DFT results

Q: What does PBE give for substitutional W on the Ti site (W(Ti)) in cubic TiC (1 in every 16 substituted)?
A: The ΔE_sub is 0.9 eV.

Q: What does LAK give for substitutional Zr on the La site (Zr(La)) in cubic LaB6 (space group Pm-3m) (1 in every 4 substituted) (remark: doubtful: it includes the strain energy of another functional's geometry)?
A: The ΔE_sub is 3.2 eV.